First-principles data

Within r²SCAN+U, W2Al2Cu3O12 in Pn-3 is found to have a bulk modulus of 230 GPa. Within DFT-r2SCAN, Hf2Cd2N in P-3m1 is found to have a volume of 17.6 Å³ per atom. Within r²SCAN+rVV10, La3GeC in Pm-3m is found to have a bulk modulus of 67 GPa. La3BN in Pnma was studied in DFT-r2SCAN, where its density equals 6.37 g/cm³, its energy above competing phases equals 197 meV/atom, its cohesive energy equals 5.14 eV/atom and its states at Fermi level equals 0.48 per eV per atom. Al6Be2Os3Sc in P6/mmm was studied in DFT-r2SCAN, where its volume equals 14.1 Å³ per atom. Li2CsSb in Pmmn was studied in r²SCAN+rVV10, where its volume equals 31.3 Å³ per atom. Within band alignment (HSE06, as a correction to r²SCAN+rVV10), the (110) surface of Cs2AgScF6 in Fm-3m (against: InP) (remark: about 1.6 eV more on a face of like energy) is found to have a barrier for electrons from InP by HSE06 at the most stable face of 2.49 eV. Ga2Be4Th5Si5 in P-6m2 was studied in DFT-r2SCAN, where its formation energy equals -0.61 eV per atom.